Calculated properties

Be5O5H [Cm] by DD-r²SCANH => minimum direct energy gap less the fundamental gap with the dielectric-dependent hybrid DD-r²SCANH 0.48 eV
monoclinic MgIrSbS3 [P2_1] by DD-r²SCANH with spin-orbit coupling => minimum direct energy gap less the fundamental gap with the dielectric-dependent hybrid DD-r²SCANH 0.00 eV
monoclinic Ca2CrRe2O12 [P2_1] by DD-r²SCANH with spin-orbit coupling => minimum direct energy gap less the fundamental gap with the dielectric-dependent hybrid DD-r²SCANH 0.02 eV
tetragonal ordered Hf0.5Zr0.5O2 [P-4m2] by DD-r²SCANH with spin-orbit coupling => minimum direct energy gap less the fundamental gap with the dielectric-dependent hybrid DD-r²SCANH 0.08 eV
rhombohedral Rb3K3BaHfNb6O21 [R3] by DD-r²SCANH with spin-orbit coupling => minimum direct energy gap less the fundamental gap with the dielectric-dependent hybrid DD-r²SCANH 0.13 eV
CsTiWO4(AsO4) [P3] by DD-r²SCANH with spin-orbit coupling => minimum direct energy gap less the fundamental gap with the dielectric-dependent hybrid DD-r²SCANH 0.00 eV
monoclinic MgZn2Se3 [Cc] by DD-r²SCANH with spin-orbit coupling => minimum direct energy gap less the fundamental gap with the dielectric-dependent hybrid DD-r²SCANH 0.00 eV
orthorhombic MgSi2O5 [Cmme] by DD-r²SCANH => minimum direct energy gap less the fundamental gap with the dielectric-dependent hybrid DD-r²SCANH 0.11 eV